DFT results

MoN(CO)2* → Mo(CO)2* + N* on the Mo/N-terminated β-Mo2N(001) surface; harmonic transition-state theory on optB88-vdW//rev-vdW-DF2 (remark: the same calculation in rev-vdW-DF2 missed its lab check on barriers; the barrier may be far too high, as the path may not begin at the reactant's lowest pose); log10 of the rate constant of the forward reaction in s⁻¹ at 200 °C 4.5; log10 of the rate constant of the forward reaction in s⁻¹ at 300 °C 6.0; log10 of the rate constant of the forward reaction in s⁻¹ at 400 °C 7.0
the reaction Al(CH3CH(CH2)CH3)(MeCp)* → Al(MeCp)* + CH3CH(CH2)CH3* on Al/Sc-terminated Al3Sc(111); harmonic transition-state theory on optB88-vdW//rev-vdW-DF2 (remark: the same calculation in rev-vdW-DF2 missed its lab check on barriers); log10 of the rate constant of the forward reaction in s⁻¹ at 200 °C 4.5; log10 of the rate constant of the forward reaction in s⁻¹ at 300 °C 5.9; log10 of the rate constant of the forward reaction in s⁻¹ at 400 °C 6.9; log10 of the reverse reaction rate per site in s⁻¹ at unit coverages and 300 °C 5.5
IrSi(011) surface step from IrH(PF3)4* + H* to Ir(PF3)4* + H2* (terminating layer Si, crystal axes b < a < c); harmonic transition-state theory on RPBE//rev-vdW-DF2; log10 of the forward rate constant in site⁻¹ s⁻¹ at 200 °C and unit coverages 3.4; log10 of the forward rate constant in site⁻¹ s⁻¹ at 300 °C and unit coverages 5.1; log10 of the forward rate constant in site⁻¹ s⁻¹ at 400 °C and unit coverages 6.3; log10 of the reverse reaction rate per site in s⁻¹ at unit coverages and 300 °C 8.2
dissociation of adsorbed CH3F into adsorbed CH3 and F on the Al/Rh-terminated RhAl(110) surface; harmonic transition-state theory on RPBE//rev-vdW-DF2 (remark: the reactant is unbound in this method, so this means little); log10 of the rate constant of the forward reaction in s⁻¹ at 200 °C 5.6; log10 of the rate constant of the forward reaction in s⁻¹ at 300 °C 7.0; log10 of the rate constant of the forward reaction in s⁻¹ at 400 °C 8.0
WCl6* + Zn* → WCl5* + ZnCl* step on the (110) surface of W; harmonic transition-state theory on RPBE//rev-vdW-DF2 (remark: only an estimate, as no saddle converged); log10 of the forward rate constant in site⁻¹ s⁻¹ at 200 °C and unit coverages 11.7; log10 of the forward rate constant in site⁻¹ s⁻¹ at 300 °C and unit coverages 11.8; log10 of the forward rate constant in site⁻¹ s⁻¹ at 400 °C and unit coverages 11.9; log10 of the reverse reaction rate per site in s⁻¹ at unit coverages and 300 °C -12.2
BH2Br(a) → BHBr(a) + H(a) on the Mo(110) facet; harmonic transition-state theory on r2SCAN+rVV10//rev-vdW-DF2 (remark: the same calculation in rev-vdW-DF2 missed its lab check on barriers); log10 of the rate constant of the forward reaction in s⁻¹ at 200 °C 8.7; log10 of the rate constant of the forward reaction in s⁻¹ at 300 °C 9.6; log10 of the rate constant of the forward reaction in s⁻¹ at 400 °C 10.2; log10 of the reverse reaction rate per site in s⁻¹ at unit coverages and 300 °C 7.7; log10 of the reactive uptake coefficient per gas-surface collision at T = 300 °C 0.0
the reaction Ru(C6H6)(tmm)* + O* → Ru(cyclo[CCHCHCHCHCH])(tmm)* + OH* on Ru(0001), tmm: trimethylenemethane; harmonic transition-state theory on rev-vdW-DF2 (remark: this method missed its lab check on barriers); log10 of the forward rate constant in site⁻¹ s⁻¹ at 200 °C and unit coverages -2.7; log10 of the forward rate constant in site⁻¹ s⁻¹ at 300 °C and unit coverages 0.0; log10 of the forward rate constant in site⁻¹ s⁻¹ at 400 °C and unit coverages 1.8; log10 of the reverse reaction rate per site in s⁻¹ at unit coverages and 300 °C -21.8
CH3CHO* → CH3CO* + H* on the Al-terminated RuAl(100) surface; harmonic transition-state theory on rev-vdW-DF2 (remark: this method missed its lab check on barriers); log10 of the rate constant of the forward reaction in s⁻¹ at 200 °C 6.7; log10 of the rate constant of the forward reaction in s⁻¹ at 300 °C 7.8; log10 of the rate constant of the forward reaction in s⁻¹ at 400 °C 8.6; log10 of the reverse reaction rate per site in s⁻¹ at unit coverages and 300 °C 9.5; log10 of the reactive uptake coefficient per gas-surface collision at T = 300 °C 0.0
dissociation of adsorbed OSiO into adsorbed SiO and adsorbed O on the Ru/Si-terminated (110) surface of CsCl-type RuSi; harmonic transition-state theory on r2SCAN+rVV10//rev-vdW-DF2 (remark: the same calculation in rev-vdW-DF2 missed its lab check on barriers; the surface itself rearranges; a pose that displaces a surface atom is lower); log10 of the rate constant of the forward reaction in s⁻¹ at 200 °C 0.9; log10 of the rate constant of the forward reaction in s⁻¹ at 300 °C 3.1; log10 of the rate constant of the forward reaction in s⁻¹ at 400 °C 4.6
reaction Rh(Me-amd)(CO)2* + O* → Rh(CO)2* + CH3NC(CH3)(O)NCH3* on Rh(111), Me-amd: N,N'-dimethylacetamidinate; harmonic transition-state theory on optB88-vdW//rev-vdW-DF2 (remark: the same calculation in rev-vdW-DF2 missed its lab check on barriers; only an estimate, as no saddle converged); log10 of the forward rate constant in site⁻¹ s⁻¹ at 200 °C and unit coverages -6.7; log10 of the forward rate constant in site⁻¹ s⁻¹ at 300 °C and unit coverages -3.4; log10 of the forward rate constant in site⁻¹ s⁻¹ at 400 °C and unit coverages -1.0; log10 of the reverse reaction rate per site in s⁻¹ at unit coverages and 300 °C 6.8
the reaction Ti(C6H6)2* → Ti(C6H6)* + C6H6* on Si-terminated TiSi(210) (axes b < c < a); harmonic transition-state theory on r2SCAN+rVV10//rev-vdW-DF2 (remark: the same calculation in rev-vdW-DF2 missed its lab check on barriers; DFT didn't follow the whole path); log10 of the rate constant of the forward reaction in s⁻¹ at 200 °C 6.0; log10 of the rate constant of the forward reaction in s⁻¹ at 300 °C 7.0; log10 of the rate constant of the forward reaction in s⁻¹ at 400 °C 7.8; log10 of the reverse reaction rate per site in s⁻¹ at unit coverages and 300 °C 0.3; log10 of the reactive uptake coefficient per gas-surface collision at T = 300 °C -0.6
PtF3* dissociation to PtF2* + F* on Si-terminated PtSi(011) (cell axes ordered b < a < c); harmonic transition-state theory on optB88-vdW//rev-vdW-DF2 (remark: the same calculation in rev-vdW-DF2 missed its lab check on barriers); log10 of the rate constant of the forward reaction in s⁻¹ at 200 °C 12.8; log10 of the rate constant of the forward reaction in s⁻¹ at 300 °C 12.8; log10 of the rate constant of the forward reaction in s⁻¹ at 400 °C 12.8; log10 of the reverse reaction rate per site in s⁻¹ at unit coverages and 300 °C 2.3
I atom transfer from adsorbed SiI2N(CH3)2 to the Si-terminated (112) surface of tetragonal WSi2, leaving SiIN(CH3)2*; harmonic transition-state theory on RPBE//rev-vdW-DF2; log10 of the rate constant of the forward reaction in s⁻¹ at 200 °C 11.9; log10 of the rate constant of the forward reaction in s⁻¹ at 300 °C 12.0; log10 of the rate constant of the forward reaction in s⁻¹ at 400 °C 12.0; log10 of the reverse reaction rate per site in s⁻¹ at unit coverages and 300 °C 7.3
reaction Hf(N(CH3)2)2(NH2)* → Hf(N(CH3)2)(NH2)* + N(CH3)2* on Hf/N-terminated HfN(100); harmonic transition-state theory on r2SCAN+rVV10//rev-vdW-DF2 (remark: the same calculation in rev-vdW-DF2 missed its lab check on barriers; the program warned about an electronic state); log10 of the rate constant of the forward reaction in s⁻¹ at 200 °C 3.8; log10 of the rate constant of the forward reaction in s⁻¹ at 300 °C 5.5; log10 of the rate constant of the forward reaction in s⁻¹ at 400 °C 6.6; log10 of the reverse reaction rate per site in s⁻¹ at unit coverages and 300 °C 5.0
decomposition of CH2CH* to CH2C* and H* on the Sc/Si-terminated (010) surface of ScSi indexed with c < a < b; harmonic transition-state theory on RPBE//rev-vdW-DF2; log10 of the rate constant of the forward reaction in s⁻¹ at 200 °C 2.3; log10 of the rate constant of the forward reaction in s⁻¹ at 300 °C 4.2; log10 of the rate constant of the forward reaction in s⁻¹ at 400 °C 5.5; log10 of the reverse reaction rate per site in s⁻¹ at unit coverages and 300 °C 5.9
Ti(NH3)Br* fragmentation step giving TiBr* + NH3* on a TiN(100) slab with an N/Ti mixed termination; harmonic transition-state theory on optB88-vdW//rev-vdW-DF2 (remark: the same calculation in rev-vdW-DF2 missed its lab check on barriers); log10 of the rate constant of the forward reaction in s⁻¹ at 200 °C 6.9; log10 of the rate constant of the forward reaction in s⁻¹ at 300 °C 7.9; log10 of the rate constant of the forward reaction in s⁻¹ at 400 °C 8.6
PFO(a) → PO(a) + F(a) on the Ir(111) facet; harmonic transition-state theory on optB88-vdW//rev-vdW-DF2 (remark: the same calculation in rev-vdW-DF2 missed its lab check on barriers); log10 of the rate constant of the forward reaction in s⁻¹ at 200 °C 3.5; log10 of the rate constant of the forward reaction in s⁻¹ at 300 °C 5.2; log10 of the rate constant of the forward reaction in s⁻¹ at 400 °C 6.5; log10 of the reverse reaction rate per site in s⁻¹ at unit coverages and 300 °C 9.5
the reaction CCHCHCHC* → CHCHC* + CHC* on Si-terminated NiSi2(111); harmonic transition-state theory on RPBE//rev-vdW-DF2 (remark: the surface itself rearranges); log10 of the rate constant of the forward reaction in s⁻¹ at 200 °C -0.6; log10 of the rate constant of the forward reaction in s⁻¹ at 300 °C 1.8; log10 of the rate constant of the forward reaction in s⁻¹ at 400 °C 3.4
reaction TiI4* + Si* → TiI3* + SiI* on Si-terminated C54-TiSi2(111); harmonic transition-state theory on RPBE//rev-vdW-DF2 (remark: the surface itself rearranges); log10 of the forward rate constant in site⁻¹ s⁻¹ at 200 °C and unit coverages 8.6; log10 of the forward rate constant in site⁻¹ s⁻¹ at 300 °C and unit coverages 9.2; log10 of the forward rate constant in site⁻¹ s⁻¹ at 400 °C and unit coverages 9.7
surface reaction SiHOH_ads → OH_ads + SiH_ads on Mo5Si3(110), Si termination; harmonic transition-state theory on rev-vdW-DF2 (remark: this method missed its lab check on barriers); log10 of the rate constant of the forward reaction in s⁻¹ at 200 °C 3.3; log10 of the rate constant of the forward reaction in s⁻¹ at 300 °C 4.8; log10 of the rate constant of the forward reaction in s⁻¹ at 400 °C 5.9; log10 of the reverse reaction rate per site in s⁻¹ at unit coverages and 300 °C 6.2
reaction Nb(N(CH3)2)2* → Nb(N(CH3)2)* + N(CH3)2* on Si-terminated NbSi2(10-12); harmonic transition-state theory on RPBE//rev-vdW-DF2; log10 of the rate constant of the forward reaction in s⁻¹ at 200 °C 10.4; log10 of the rate constant of the forward reaction in s⁻¹ at 300 °C 11.1; log10 of the rate constant of the forward reaction in s⁻¹ at 400 °C 11.6; log10 of the reverse reaction rate per site in s⁻¹ at unit coverages and 300 °C 7.2
the reaction SiOCH(CH2N(CH3)2)(CH3)* → dmap* + Si* on Cu(111), dmap: 1-dimethylamino-2-propoxide; harmonic transition-state theory on r2SCAN+rVV10//rev-vdW-DF2 (remark: the same calculation in rev-vdW-DF2 missed its lab check on barriers); log10 of the rate constant of the forward reaction in s⁻¹ at 200 °C 0.7; log10 of the rate constant of the forward reaction in s⁻¹ at 300 °C 2.8; log10 of the rate constant of the forward reaction in s⁻¹ at 400 °C 4.2; log10 of the reverse reaction rate per site in s⁻¹ at unit coverages and 300 °C 8.1
reaction Co(tmeda)Cl2* + Si* → Co(tmeda)Cl* + SiCl* on Co/Si-terminated CoSi(100), tmeda: tetramethylethylenediamine; harmonic transition-state theory on RPBE//rev-vdW-DF2; log10 of the forward rate constant in site⁻¹ s⁻¹ at 200 °C and unit coverages 9.6; log10 of the forward rate constant in site⁻¹ s⁻¹ at 300 °C and unit coverages 10.2; log10 of the forward rate constant in site⁻¹ s⁻¹ at 400 °C and unit coverages 10.6; log10 of the reverse reaction rate per site in s⁻¹ at unit coverages and 300 °C 10.7
dissociation of adsorbed SiI3CH2CHCH2 into adsorbed SiI2CH2CHCH2 and I on the Ni/Si-terminated NiSi(111) surface; harmonic transition-state theory on optB88-vdW//rev-vdW-DF2 (remark: the same calculation in rev-vdW-DF2 missed its lab check on barriers); log10 of the rate constant of the forward reaction in s⁻¹ at 200 °C 8.4; log10 of the rate constant of the forward reaction in s⁻¹ at 300 °C 9.1; log10 of the rate constant of the forward reaction in s⁻¹ at 400 °C 9.7; log10 of the reverse reaction rate per site in s⁻¹ at unit coverages and 300 °C -5.5; log10 of the reactive uptake coefficient per gas-surface collision at T = 300 °C 0.0